DFT results

With r²SCAN, we obtain for tetragonal LaAg2GaS4 [I-4, tetragonal] (remark: without LO-TO splitting) a highest-frequency Γ mode without LO–TO splitting of 340 cm-1.
Calculations on rhombohedral Sr2LaBiO6 [R-3, rhombohedral] with GGA-PBEsol (remark: without LO-TO splitting) yield a highest-frequency Γ mode without LO–TO splitting of 620 cm-1.
Calculations on trigonal Ga3N2As [P3m1, trigonal] with r²SCAN (remark: without LO-TO splitting) yield a highest-frequency Γ mode without LO–TO splitting of 650 cm-1.
With GGA-PBEsol, we obtain for orthorhombic KCO2H [Cmcm, orthorhombic] (remark: without LO-TO splitting) a highest-frequency Γ mode without LO–TO splitting of 2842 cm-1.
Calculations on Ir5Pt3 [P4/mmm] with GGA-PBEsol (remark: without LO-TO splitting) yield a highest-frequency Γ mode without LO–TO splitting of 201 cm-1.
Calculations on monoclinic Hf2ZrTi3N6 [C2/m, monoclinic] (under uniaxial strain of -1.6% in the [100] direction) with PET-MAD-S 1.6 (machine-learned potential) (remark: without LO-TO splitting) yield a highest-frequency Γ mode without LO–TO splitting of 556 cm-1.
With HSE, we obtain for rhombohedral Al5AsSb4 [R3m, rhombohedral] (under +2.25% shear between [0001] and [11-20]) (remark: without LO-TO splitting) a highest-frequency Γ mode without LO–TO splitting of 363 cm-1.
Calculations on hexagonal Ti2Se [P63/mmc, hexagonal] (using the Ti2S cell parameters) with HSE (remark: without LO-TO splitting) yield a highest-frequency Γ mode without LO–TO splitting of 398 cm-1.